DFT results

According to DFT (r2SCAN), Y$_3$Ru$_2$Ga$_9$ (Immm, No. 71) has an yttrium 4d occupation number per atom of 2.1, an yttrium 4d band centre (filled states only, Fermi level at zero) of -2.56 eV, a ruthenium 4d occupation number per atom of 7.5, a ruthenium 4d band centre (filled states only, Fermi level at zero) of -2.08 eV, a gallium 4s occupation number per atom of 1.0 and a gallium 4s band centre (filled states only, Fermi level at zero) of -7.14 eV.
At the DFT (r2SCAN) level, Zr5Ti (Amm2) shows an ω$_p$ of 3.45 eV, a v$_F$,rms of 3.68 ×10⁵ m/s, a figure of merit ρ$_{0λ}$ of 16.5 ×10⁻¹⁶ Ω m², an ω$_p$,min of 2.84 eV, a ħω_p (max) of 3.73 eV and a ρλ along the most favorable axis of 12.8 ×10⁻¹⁶ Ω m².